First-principles data

DFT (r2SCAN) run on GdNi4P2 (P4_2/mnm) finished: bulk modulus = 178 GPa
DFT (r2SCAN) run on EuMgPb (Pnma) finished: bulk modulus = 38 GPa
DFT (r2SCAN) run on Na2ZnGeO4 (Pc) finished: bulk modulus = 78 GPa
DFT (r2SCAN) run on MnCuGa2 (P4/mmm) finished: bulk modulus = 101 GPa
DFT (r2SCAN) run on BaNp(PO4)2 (C2/c) finished: bulk modulus = 78 GPa
r2SCAN+U run on BiMnCr2O8 (Cmmm) finished: bulk modulus = 210 GPa
DFT (r2SCAN) run on Cu4Au3Zn2 (P-1) finished: bulk modulus = 147 GPa
DFT (r2SCAN) run on AgIrTeO6 (P-31c) finished: bulk modulus = 87 GPa
DFT (r2SCAN) run on RhIrPt2 (R3m) finished: bulk modulus = 296 GPa
DFT (r2SCAN) run on BaPtAl6 (P4/mmm) finished: bulk modulus = 79 GPa
DFT (r2SCAN) run on Tb2OsB6 (Pbam) finished: bulk modulus = 216 GPa
DFT (r2SCAN) run on NiRhSe6 (P-1) finished: bulk modulus = 36 GPa